Calculated properties

Compound  Symmetry  Case  Method  Remark  Result
2H-WSe2  P63/mmc, #194  arsenic substitutional on selenium (AsSe)  HSE06 hybrid DFT  not checked against measurements  maximum stable charge state 0.00 e; q_min (lowest stable charge state) -1 e
tetragonal rutile SnO2  -  ruthenium substitutional on tin (RuSn)  DD-RSH-CAM  -  maximum stable charge state 2 e; q_min (lowest stable charge state) -1 e
cubic AlSb  -  magnesium at an interstitial site (Mg_i)  r²SCAN+rVV10 with HSE06 band edges  a lower state may be missing; a further charge may be stable  maximum stable charge state 2 e
trigonal Te  P3121, #152  magnesium at an interstitial site (Mg_i)  r²SCAN+rVV10 with HSE06 band edges  a further charge may be stable; a lower state may be missing; this method missed its lab check  maximum stable charge state 2 e; q_min (lowest stable charge state) 0.00 e
orthorhombic Ta3N5  -  carbon substitutional on nitrogen (CN), Wyckoff 4c, CN = 4 (Ta), d_avg = 2.14 Å  DD-RSH-CAM  a lower state may be missing; a further charge may be stable; this method missed its lab check  maximum stable charge state 5 e; q_min (lowest stable charge state) -1 e
cubic Sc2O3  Ia-3  Mg on Sc's site, on the 24d site with 6 O neighbours at a mean 2.12 Å  r²SCAN with HSE06 band edges  this method missed its lab check  maximum stable charge state 1 e; q_min (lowest stable charge state) -1 e
zircon (ZrSiO4)  -  gold substitutional on silicon (AuSi)  r²SCAN with HSE06 band edges  -  maximum stable charge state 1 e; q_min (lowest stable charge state) -3 e
zinc-blende AlP  F-43m  interstitial Si  HSE06 hybrid DFT  a lower state may be missing; the guest may have taken a host atom's site; this method missed its lab check  maximum stable charge state 4 e